Simulation summary

SrAu3Bi3 intermetallic [P6_3/m, no. 176]
functional: r2SCAN+rVV10
states at the Fermi level per eV per atom of its element (Sr 4d): 0.17
states at the Fermi level per eV per atom of its element (Au 5d): 0.049
states at the Fermi level per eV per atom of its element (Bi 6s): 0.025
states at the Fermi level per eV per atom of its element (Bi 6p): 0.33